Simulation summary

r2SCAN+rVV10 run on Ga4S2SeTe [Cm, #8], +1% (100) biaxial strain finished: calculated minimum direct band gap = 1.070 eV
HISS run on Nb3Pb [Cmcm, #63] finished: calculated energy gap = 0.00 eV; vs expt.: Nb3Pb (A15, Pm-3n): band gap = 0 eV (a metal, no gap)
HSE06 run on Cu8Ga [I4/mmm, #139], keeping the Pd8Ga lattice (remark: doubtful) finished: average DOS within approximately ±0.2 eV of the Fermi level = 0.279 states/eV per atom
r2SCAN run on H6IrLiPb [F-43m, #216] (remark: doubtful) finished: directional harmonic mean hole mass ⟨1/m_h*⟩⁻¹ = 1.943 m_0